DFT results

Formula, Case, Method, Remark, Result
SiIN(C(CH3)(NCH(CH3)2))(CH(CH3)2) adsorbed on the mixed Ni/Si termination of NiSi(111), -, optB88-vdW//rev-vdW-DF2, the same calculation in rev-vdW-DF2 missed its lab check; the surface itself rearranges, "E_form relative to CH4, NH3, SiH4, HI and H2 gases 3.34 eV"
CHCHCHCHCHO_ads on ruthenium (0001), -, optB88-vdW//rev-vdW-DF2, the same calculation in rev-vdW-DF2 missed its lab check, "formation energy relative to CH4(g), H2O(g) and H2(g) 4.01 eV"
atomic C adsorbed on Al/Ni-terminated NiAl(110) precovered with 4.3 CO per nm², 0.94 nm² cell, RPBE//rev-vdW-DF2, the same calculation in rev-vdW-DF2 missed its lab check on clean surfaces, "energy of formation from CH4(g) and H2(g) 2.70 eV; change in adsorbate binding energy from the clean surface (positive = weakened, negative = strengthened) 0.30 eV"
an N vacancy near the interface of pseudomorphic Al0.25Ga0.75N on GaN(0001), "6.0 Å into the Al0.25Ga0.75N from interface 1, the Ga face, (0001), of GaN against Al0.25Ga0.75N, at a site bonded to 1 Al + 3 Ga, Fermi level at the VBM of GaN, against N2 molecules", r²SCAN, one site in one model; not checked against measurements, ΔH_f (q = +3) 1.98 eV; ΔH_f (q = +2) 2.14 eV; ΔH_f (q = +1) 2.13 eV; ΔH_f (q = 0) 4.73 eV; ΔH_f (q = -1) 7.59 eV
N on O's site in amorphous InGaZnO4 (cooled at 270 K/ps), "mean over sites, Fermi level at the conduction band minimum, against ½N2 and ½O2", DD-PBE0, "a learned potential made the glass; not checked against measurements, and a related check on crystals missed; a single hole may be bound too weakly", charged-state formation energy (q = 0) 4.78 eV
an interstitial N2 molecule in amorphous In-Ga-Zn oxide (In:Ga:Zn = 1:2:1), "at a site beside a void where it rests at charge 0 as an N2 molecule, with N bonded to no metal, and N bonded to Zn at 2.46 Å, Fermi level at the conduction band minimum, against N2 gas", HSE, a learned potential made the glass; not checked against measurements; without dispersion; one site in one model, charged-state formation energy (q = 0) 0.86 eV
SiBr on Si-terminated hexagonal MoSi2(10-11), -, r²SCAN+rVV10//rev-vdW-DF2, the same calculation in rev-vdW-DF2 missed its lab check, "formation energy relative to SiH4(g), HBr(g) and H2(g) -1.83 eV"
TaNF2(ads) on nitrogen-terminated ε-TaN(10-11), -, rev-vdW-DF2, this method missed its lab check, "formation energy referenced to solid Ta and gas-phase HF, NH3 and H2 -5.36 eV"
Al2O3/Al0.25Ga0.75N(0001) interface with a nearby oxygen vacancy, "4.7 Å into the amorphous Al2O3 from interface 2, the N face, (000-1), of Al0.25Ga0.75N against Al2O3, at a site bonded to 3 Al, Fermi level at the VBM of Al0.25Ga0.75N, against O2 molecules", r²SCAN, one site in one model; not checked against measurements, ΔH_f (q = +1) 4.12 eV; ΔH_f (q = 0) 6.62 eV
IrF2 adsorbed on Ir(211), -, optB88-vdW//rev-vdW-DF2, "the same calculation in rev-vdW-DF2 missed its lab check; some starts fell apart, so it may be short-lived", formation energy w.r.t. Ir(s) + HF(g) + H2(g) 0.06 eV
In on Al's site near the interface of amorphous Al2O3 on amorphous InGaZnO4, "0.8 Å into the amorphous Al2O3 from interface 1, at a site bonded to 4 O, Fermi level at the VBM of amorphous InGaZnO4, against tetragonal In and fcc Al", r²SCAN, one site in one model; not converged with the cell's size; not checked against measurements, ΔH_f (q = 0) 4.74 eV
Rh(cyclo[CCHCHCHCH])(CH2CHCHCH2)/Rh(211), -, RPBE//rev-vdW-DF2, the same calculation in rev-vdW-DF2 missed its lab check, formation energy w.r.t. Rh(s) + CH4(g) + H2(g) 9.93 eV
F on O's site in amorphous Ga-Zn oxide (Ga:Zn = 1:5), "at an O site originally bonded to Zn at 1.89 Å, Zn at 1.94 Å, Zn at 1.96 Å, Zn at 2.19 Å, Fermi level at the conduction band minimum, against ½F2 and ½O2", HISS, a learned potential made the glass; not checked against measurements; one site in one model, charged-state formation energy (q = +1) -0.46 eV
"SiCl2F adsorbate on IrSi(011) with Si termination, indexed with axes b < a < c", -, optB88-vdW//rev-vdW-DF2, "the same calculation in rev-vdW-DF2 missed its lab check; some starts fell apart, so it may be short-lived", "formation energy (gas-phase reference states: HF, SiH4, HCl, H2) -4.40 eV"
CH2CH adsorbed on Mo(111), -, rev-vdW-DF2, this method missed its lab check, energy of formation from CH4(g) and H2(g) 1.28 eV
CH3NC on Ru/Si-terminated RuSi(110) (CsCl prototype), -, r²SCAN+rVV10//rev-vdW-DF2, the same calculation in rev-vdW-DF2 missed its lab check, "formation energy relative to CH4(g), NH3(g) and H2(g) 2.93 eV"
Ti(CH3) adsorbed on N/Ti-terminated TiN(100), -, optB88-vdW//rev-vdW-DF2, the same calculation in rev-vdW-DF2 missed its lab check, formation energy w.r.t. Ti(s) + CH4(g) + H2(g) 1.71 eV
adsorbed SiHCH3 on Si-terminated Mo3Si(110), -, rev-vdW-DF2, "this method missed its lab check; some starts fell apart, so it may be short-lived", "formation energy relative to CH4(g), SiH4(g) and H2(g) -0.87 eV"
Ta((CH3)3CN)(CH3NCH2)(N(CH3)2)2 adsorbed on Si-terminated TaSi2(10-12), -, r²SCAN+rVV10//rev-vdW-DF2, the same calculation in rev-vdW-DF2 missed its lab check, "formation energy referenced to solid Ta and gas-phase CH4, NH3 and H2 6.50 eV"
adsorbed PH on Al-terminated θ-CuAl2(001), -, optB88-vdW//rev-vdW-DF2, the same calculation in rev-vdW-DF2 missed its lab check, energy of formation from PH3(g) and H2(g) -1.24 eV
interstitial Cl in amorphous Ga-Zn oxide (Ga:Zn = 1:1), "at a site where it rests at charge -1 as a chloride ion, with Cl bonded to Zn at 2.34 Å, Ga at 2.58 Å, Zn at 2.79 Å, Fermi level at the conduction band minimum, against ½Cl2", HISS, a learned potential made the glass; not checked against measurements; one site in one model, charged-state formation energy (q = -1) -1.58 eV
F dopant at the O site of amorphous Ga-Zn-O with cation ratio Ga:Zn = 2:1, "at an O site originally bonded to Ga at 1.80 Å, Ga at 1.84 Å, Zn at 2.13 Å, Fermi level at the conduction band minimum, against ½F2 and ½O2", HISS, a learned potential made the glass; not checked against measurements; one site in one model, charged-state formation energy (q = +1) -0.14 eV
Ti(CH3CH(CH3)O)2 adsorbed on Al3Ti(110) terminated by a plane of Al atoms, -, r²SCAN+rVV10//rev-vdW-DF2, the same calculation in rev-vdW-DF2 missed its lab check; may include the slab's own magnetism, "formation energy referenced to solid Ti and gas-phase CH4, H2O and H2 0.68 eV"
N_O in amorphous In-Ga-Zn-O (In:Ga:Zn = 1:4:1), "at an O site originally bonded to Ga at 1.82 Å, Ga at 1.83 Å, Zn at 2.02 Å, Fermi level at the conduction band minimum, against ½N2 and ½O2", r²SCAN, "a learned potential made the glass; not checked against measurements, and a related check on crystals missed; one site in one model; in a larger cell the conduction band may take its electrons", charged-state formation energy (q = -1) 4.00 eV